First-principles data

Q: What does GGA-PBEsol give for MoZrN<sub>2</sub> (P-6m2, hexagonal) (+2% (0001) biaxial strain)?
A: The strain along the (0001) plane normal is -1.076 %.

Q: What does r²SCAN give for Cd4SSeTe2 (P3m1) (-0.75% isotropic strain within the (0001) plane)?
A: The strain along the (0001) plane normal is 0.649 %.

Q: What does GGA-PBEsol give for Zr5Sn3Se (P63/mcm) (-1.6% biaxial strain in the (0001) plane)?
A: The strain along the (0001) plane normal is 1.075 %.

Q: What does GGA-PBEsol give for O2-lithium cobalt oxide (-2.25% (0001) biaxial strain)?
A: The strain along the (0001) plane normal is 1.261 %.

Q: What does GGA-PBEsol give for TiZrMn<sub>2</sub>O<sub>6</sub> (R3, rhombohedral) (+2.4% (0001) biaxial strain) (remark: not the ground state)?
A: The strain along the (0001) plane normal is -2.275 %.

Task: estimate the PBE+D3(BJ) result for VMo<sub>3</sub>S<sub>8</sub> (P-6m2, hexagonal) (-3% (0001) biaxial strain).
Answer: strain along the (0001) plane normal 1.167 %

Task: estimate the GGA-PBEsol result for WMoN2 (P-6m2) (-1.2% biaxial strain in the (0001) plane).
Answer: strain along the (0001) plane normal 0.941 %

Task: estimate the GGA-PBE result for cesium hexafluorobismuthate (R-3, rhombohedral) (-1% (0001) biaxial strain).
Answer: strain along the (0001) plane normal 0.383 %